adsorbate-free GaSb(110), reaction AsH3(g) → AsH2* + H* (dissociative adsorption; AsH2 goes to the Ga atom and H to the Sb atom) at two bonded surface atoms (bare Ga and bare Sb), 1.58 nm² cell; r2SCAN+rVV10; d(As–Ga) at the TS (bond formed) 2.60 Å; d(H–Sb) at the TS (bond formed) 2.10 Å; TS bond length of the As–H bond that is cleaved 2.07 Å; lower bound on the magnitude of the imaginary frequency at the transition state 583 cm-1